First-principles data

- OH-terminated amorphous SiO2 (4.1 OH nm⁻²), reaction O-H* + Hf(NEtMe)4 → O-Hf(NEtMe)3* + HNEtMe (Hf(NEtMe)4 = tetrakis(ethylmethylamido)hafnium) at a full inhibitor layer of bis(dimethylamino)dimethylsilane (bound by SiMe2(NMe2)2 + H* → SiC4H12N* + C2H7N; 2.1 per nm²), less one molecule per cell,, 1.45 nm² supercell, gas pressure 10 Pa: transition-state theory on rev-vdW-DF2//r2SCAN+rVV10 (remark: not checked against measurements; one patch of a glass that a learned potential made; the reference layer relaxed to a lower form; the slab has a lower form; with estimated vibrations) Arrhenius activation energy of the reaction from the adsorbed state (250 °C) 0.34 eV, log10 of the rate constant of the reaction from the adsorbed state in s⁻¹ (250 °C) 10.0, log10 of the reverse rate constant in s⁻¹ (250 °C) 4.8, log10 of the reaction probability per collision (250 °C) -3.4